crystal; symmetry; method; result
β-Au7Ga2; -; DFT-r2SCAN; "Im ε_inter at ħω = 0.5 eV 121; Im ε_inter at ħω = 0.75 eV 51; Im ε_inter at ħω = 1 eV 38; Im ε_inter at ħω = 1.25 eV 33; Im ε_inter at ħω = 1.5 eV 27; Im ε_inter at ħω = 2 eV 17"
LaMoN3; P4mm, No. 99; DFT-r2SCAN; "Im ε_inter at ħω = 0.5 eV 4.3; Im ε_inter at ħω = 0.75 eV 4.5; Im ε_inter at ħω = 1 eV 5.3; Im ε_inter at ħω = 1.25 eV 5.0; Im ε_inter at ħω = 1.5 eV 3.9; Im ε_inter at ħω = 2 eV 3.4"
MgCu5; R32, No. 155; DFT-r2SCAN; "Im ε_inter at ħω = 0.5 eV 67; Im ε_inter at ħω = 0.75 eV 22; Im ε_inter at ħω = 1 eV 14; Im ε_inter at ħω = 1.25 eV 18; Im ε_inter at ħω = 1.5 eV 16; Im ε_inter at ħω = 2 eV 8.4"
Th2CoB10; Pbam; DFT-r2SCAN; "Im ε_inter at ħω = 3 eV 11; Im ε_inter at ħω = 5 eV 10"